Calculations on a vacant Si site neighboring a vanadium-on-Si substitution in 4H-SiC (4H polytype, charge -1, spin 1, on the hexagonal site of Si and the quasi-cubic site of Si, about Cs symmetry, nucleus: V with 4 C at 1.77 to 2.01 Å, part of the defect, 3.1 Å from the atom with the most spin) with r2SCAN on HSE06 geometries yield a Voronoi atomic spin population ρ of -0.059 electrons.